Calculations on Pd3Pt3GeSi2 in #174 with r2SCAN yield a bulk resistivity at room temperature of 23.0 micro-ohm cm. Calculations on ReRu2 in #194 with PBEsol yield a bulk resistivity at room temperature of 8.7 micro-ohm cm. Calculations on RuCoNiAl3 in #99 (+2% (001) biaxial strain, out-of-plane dimension fixed) with PBEsol yield a bulk resistivity at room temperature of 11.0 micro-ohm cm. Calculations on ScZrPd6 in #123 with PBEsol yield a bulk resistivity at room temperature of 8.5 micro-ohm cm. Calculations on TaTi3Mo4 in #47 with PBEsol yield a bulk resistivity at room temperature of 28.0 micro-ohm cm. Calculations on MgSc2Al in #225 (fixed MgY2Al cell) with PBEsol yield a bulk resistivity at room temperature of 31.3 micro-ohm cm. Calculations on MgAuAl in Cmcm with PBEsol yield a bulk resistivity at room temperature of 12.6 micro-ohm cm. Calculations on TaTiWSi6 in #42 with PBEsol yield a bulk resistivity at room temperature of 21.7 micro-ohm cm.